Calculated properties

Ga2 Hg1 Mn1 Sr1 (P4/mmm); rSCAN; average DOS within approximately ±0.2 eV of the Fermi level: 0.394 states/eV per atom; spin polarization near E_F: 4.37 %; largest local spin magnetic moment μ_spin: 2.307 μB
Ba2FePbO6 (Fm-3m); r2SCAN meta-GGA (remark: not the ground state); average DOS within approximately ±0.2 eV of the Fermi level: 0.126 states/eV per atom; spin polarization near E_F: 74.05 %; largest local spin magnetic moment μ_spin: 3.392 μB
Cu3 Ir1 Pt2 (Pmmm); r2SCAN meta-GGA; average DOS within approximately ±0.2 eV of the Fermi level: 0.694 states/eV per atom; isotropic shear modulus μ (Hill approximation): 70.52 GPa; polycrystalline Young's modulus (Hill): 191.7 GPa; VRH Poisson's ratio: 0.359; aggregate compressional wave velocity V_P: 4.486 km/s; aggregate shear-wave velocity V_S: 2.101 km/s
Al1 Co3 Ti2 (P4/mmm); r2SCAN meta-GGA; average DOS within approximately ±0.2 eV of the Fermi level: 0.385 states/eV per atom; spin polarization near E_F: 79.33 %; largest local spin magnetic moment μ_spin: 1.338 μB
Ag5 As1 Sc1 (P4/mmm), lattice fixed to that of ScPd5As; DFT-LDA; average DOS within approximately ±0.2 eV of the Fermi level: 0.512 states/eV per atom
C3 Si5 (P-4m2), at 1.5 GPa; TPSS (remark: doubtful); average DOS within approximately ±0.2 eV of the Fermi level: 0.231 states/eV per atom
Nb1 Ni7 (Fm-3m); MS-PBEl; average DOS within approximately ±0.2 eV of the Fermi level: 0.817 states/eV per atom; spin polarization near E_F: -75.37 %; largest local spin magnetic moment μ_spin: 1.012 μB
Ba1 Se3 Ti1 (P4mm); SOGGA; average DOS within approximately ±0.2 eV of the Fermi level: 0.322 states/eV per atom
Hf2 Mo1 Pb1 (P4/mmm); DFT (PBEsol); average DOS within approximately ±0.2 eV of the Fermi level: 0.502 states/eV per atom; mean Fermi velocity ⟨v_F⟩: 4.299 10⁵ m/s; isotropic shear modulus μ (Hill approximation): 43.71 GPa; polycrystalline Young's modulus (Hill): 117.7 GPa; C11: 209.0 GPa; C12: 115.1 GPa
Mn2 Sm1 Sn2 (I4/mmm); PBEsol+SOC (remark: not the ground state); average DOS within approximately ±0.2 eV of the Fermi level: 2.776 states/eV per atom; largest local spin magnetic moment μ_spin: 5.375 μB; maximum magnitude of the site-projected orbital moment: 2.036 μB
Ni3Zn2Sn (P-3m1), +1.2% shear strain between [11-20] and [0001]; DFT (PBEsol); average DOS within approximately ±0.2 eV of the Fermi level: 0.497 states/eV per atom; E_strain: 0.210 meV/atom; shearing stress: 0.434 GPa
B4 Nb3 (Immm); MS2; average DOS within approximately ±0.2 eV of the Fermi level: 0.292 states/eV per atom
Hf4 Pd1 (Fmmm), lattice fixed to that of Ta4Pd; vdW-DF2; average DOS within approximately ±0.2 eV of the Fermi level: 1.190 states/eV per atom
P (I4/mmm); HSE06+D3(BJ); average DOS within approximately ±0.2 eV of the Fermi level: 0.451 states/eV per atom
Nb1 S1 (P-6m2), under biaxial strain of +2% in the (10-10) plane; r2SCAN meta-GGA; average DOS within approximately ±0.2 eV of the Fermi level: 0.626 states/eV per atom; mean Fermi velocity ⟨v_F⟩: 5.689 10⁵ m/s; E_strain: 14.20 meV/atom; mean in-plane stress σ_∥ (positive = tensile): 6.998 GPa
Co4 Fe1 Pd1 (P6/mmm); DFT (PBEsol); average DOS within approximately ±0.2 eV of the Fermi level: 0.819 states/eV per atom; spin polarization near E_F: -66.15 %; largest local spin magnetic moment μ_spin: 2.660 μB; MCA energy density (+ easy axis, − easy plane): -2.069 MJ/m³; M_orb for the most magnetic atomic species: 0.054 μB; isotropic shear modulus μ (Hill approximation): 81.86 GPa